Simulation summary

Crystal & Symmetry & Case & Functional & Remark & Result \\
\hline
AlTa & P4/mmm & Va$_{Ta}$ (q = 0), 32-atom cell & GGA-PBE & - & density of states within about 0.4 eV of the Fermi level 0.487 states/eV per atom \\
SnTa$_{3}$ & Pm$\bar{3}$n & Hf$_{Ta}$, 16.7% Hf & LAK & doubtful: the average over energy may be far from the value at the Fermi level itself, and can even change the other way & density of states within about 0.4 eV of the Fermi level 0.966 states/eV per atom \\
Ta$_{5}$Sc$_{5}$Ge$_{6}$ & Pm & - & r²SCAN & - & density of states within about 0.4 eV of the Fermi level 0.572 states/eV per atom \\
alpha-SnO & P4/nmm & N$_{O}$, under +1.2% of biaxial strain in the (001) plane, 12.5% N & LDA & - & density of states within about 0.4 eV of the Fermi level 0.151 states/eV per atom \\
Ga5N2P2As & R3m & - & r²SCAN & - & density of states within about 0.4 eV of the Fermi level 0.051 states/eV per atom \\
Cu$_{2}$CeSiGe & I4mm & - & GGA-PBE & - & density of states within about 0.4 eV of the Fermi level 1.125 states/eV per atom; spin polarisation near the Fermi level 51.92 %; largest spin moment on one atom 0.533 μB \\
Ba2FeNbO6 & P4/mmm & neutral O vacancy (next to 1 Fe and 1 Nb), 30-atom cell & GGA-PBEsol & not the ground state & density of states within about 0.4 eV of the Fermi level 0.235 states/eV per atom; spin polarisation near the Fermi level -57.10 %; net spin moment of the cell 11.03 μB; largest spin moment on one atom 3.285 μB \\
W$_{3}$TaSi$_{8}$ & Pmmm & Va$_{Si}$ (q = 0) (next to 5 Si, 1 Ta and 4 W), 24-atom cell & GGA-PBE & - & density of states within about 0.4 eV of the Fermi level 0.323 states/eV per atom \\
Li$_{4}$SO$_{3}$ & P3m1 & - & GGA-PBEsol & - & density of states within about 0.4 eV of the Fermi level 0.068 states/eV per atom; highest zone-centre vibration of the computed cell 754.5 cm⁻¹ \\
Pt$_{2}$Ge & P31m & Ga$_{Ge}$ (site 2 of 2), 1 in 9 & WC & - & density of states within about 0.4 eV of the Fermi level 0.280 states/eV per atom \\
ZnFe7 & R-3m & close pair & GGA-PBEsol & - & density of states within about 0.4 eV of the Fermi level 0.981 states/eV per atom; spin polarisation near the Fermi level 11.98 %; net spin moment of the cell 29.09 μB; largest spin moment on one atom 2.113 μB; interaction energy of the pair (negative for attraction) -0.189 eV \\
W$_{7}$TaN$_{8}$ & Pm & - & AM05 & - & density of states within about 0.4 eV of the Fermi level 0.465 states/eV per atom \\
Al$_{3}$Cu$_{4}$ & R$\bar{3}$m & Ge$_{Al}$ (next to 9 Al and 3 Cu), 16.7% Ge & GGA-PBEsol & - & density of states within about 0.4 eV of the Fermi level 0.322 states/eV per atom \\
Si$_{4}$Ge$_{3}$C & P$\bar{4}$3m & Bi$_{Ge}$, 1 in 24 & PBE+D3(BJ) & - & density of states within about 0.4 eV of the Fermi level 0.115 states/eV per atom \\
LuThAl6 & P-6m2 & - & GGA-PBEsol & - & density of states within about 0.4 eV of the Fermi level 0.347 states/eV per atom \\
Nb$_{2}$Hf$_{3}$CN$_{4}$ & R$\bar{3}$m & - & GGA-PBEsol & - & density of states within about 0.4 eV of the Fermi level 0.341 states/eV per atom \\
fluorite-type CoSi$_{2}$ & Fm$\bar{3}$m & Zn$_{Co}$, 1 in 8 & LDA & - & density of states within about 0.4 eV of the Fermi level 0.242 states/eV per atom \\
NiSeS & P2$_{1}$/c & - & optB88-vdW & - & density of states within about 0.4 eV of the Fermi level 0.678 states/eV per atom \\
PdSe$_{2}$ & Pa$\bar{3}$ & Au$_{Pd}$, 1 in 8 & GGA-PBE & - & density of states within about 0.4 eV of the Fermi level 0.570 states/eV per atom \\
VHfO$_{4}$ & - & ultrathin sheet & GGA-PBEsol & doubtful & density of states within about 0.4 eV of the Fermi level 0.473 states/eV per atom; spin polarisation near the Fermi level 99.17 % \\
Si5C3Ge2 & Imm2 & - & optB88-vdW & - & density of states within about 0.4 eV of the Fermi level 0.149 states/eV per atom \\
HfRh3 & Pm-3m & neutral H interstitial, 32-atom cell & GGA-PBE & - & density of states within about 0.4 eV of the Fermi level 0.856 states/eV per atom \\
Au$_{3}$Sc & P6$_{3}$/mmc & Va$_{Au}$ (q = 0), 24-atom cell & r²SCAN & - & density of states within about 0.4 eV of the Fermi level 0.486 states/eV per atom \\
fcc Ca & - & - & LDA & - & density of states within about 0.4 eV of the Fermi level 1.222 states/eV per atom; Drude plasma energy (mean over directions) 4.065 eV; resistivity times mean free path, ρλ (mean over directions) 11.56 10⁻¹⁶ Ω m² \\